Calculations on HfO₂(100) [Pmn2₁, no. 31] (8.5 Å film) with GGA-PBEsol yield an E_surf of 1.93 J m-2.

With HSE, we obtain for CdHg₂Zn₂Se₅(100) [Imm2, no. 44] (4.2 Å film) an E_surf of 0.19 J m-2.

Calculations on Ti₂Ru₃Al(110) [P4/mmm, no. 123] (8.6 Å film) with MACE-MPA-0 (machine-learned potential) yield an E_surf of 2.42 J m-2.

Calculations on the (100) surface of Sr2In2O5 [C2/m] (19.2 Å film) with r²SCAN yield an E_surf of 0.68 J m-2.

With rMS-RPBEl, we obtain for HgSb₂(110) [I4₁/amd, no. 141] (4.1 Å film) (remark: doubtful: it includes the strain energy of another functional's geometry) an E_surf of 0.03 J m-2.

With PET-OMat-S (machine-learned potential), we obtain for FeCo₃Ni₂(110) [C2/m, no. 12] (9.6 Å film) an E_surf of 2.39 J m-2.

With r²SCAN, we obtain for the (100) surface of Ba2Sr2P2O [I4/mmm] (9.6 Å film) an E_surf of 0.71 J m-2.

With HISS+SOC, we obtain for Mg₂TaN₃(010) [C2/m, no. 12] (4.6 Å film) (remark: doubtful: it includes the strain energy of another functional's geometry) an E_surf of 4.04 J m-2.

Calculations on the (100) surface of MoNiSi [Pnma] (6.0 Å film) with r²SCAN+rVV10 (remark: doubtful: it includes the strain energy of another functional's geometry) yield an E_surf of 3.29 J m-2.

With mBEEF, we obtain for RhPdAs(10-10) [P-62m, no. 189] (11.1 Å film) (remark: doubtful: it includes the strain energy of another functional's geometry) an E_surf of 1.33 J m-2.

With r²SCAN, we obtain for Ba₂P(001) [Fd-3m, no. 227] (13.1 Å film) an E_surf of 0.33 J m-2.

With r²SCAN, we obtain for Ti₅Si(10-10) [R32, no. 155] (5.7 Å film) an E_surf of 2.20 J m-2.

Calculations on HfZr₂(11-20) [P6/mmm, no. 191] (9.9 Å film) with PET-OMAD-S (machine-learned potential) yield an E_surf of 1.65 J m-2.

Calculations on Al₂NP(110) [Pmc2₁, no. 26] (12.0 Å film) with r²SCAN yield an E_surf of 0.93 J m-2.

Calculations on Na₂PtTe₂(100) [Cmc2₁, no. 36] (7.8 Å film) with r²SCAN yield an E_surf of 0.58 J m-2.

Calculations on the (10-10) surface of Ti3Ir2Ge3 [P-62m] (12.2 Å film) with r²SCAN+SOC yield an E_surf of 2.12 J m-2.